When CeB6 (Pm-3m) is measured, the ordered moment is 0.7 μB (CaB6 type, for Ce, 1.3 K). r²SCAN predicts that CeB6 [Pm-3m] has a highest spin moment of any atom of 0.835 μB.
GGA-PBE predicts that orthorhombic MnCoF₄ [Cmm2] has a highest spin moment of any atom of 4.444 μB.
HSE predicts that alpha-TiCl3 [R-3] has a highest spin moment of any atom of 0.813 μB.
GGA-PBE predicts that rhombohedral CdMnTe₂ [R3m] (remark: not the ground state) has a highest spin moment of any atom of 4.303 μB.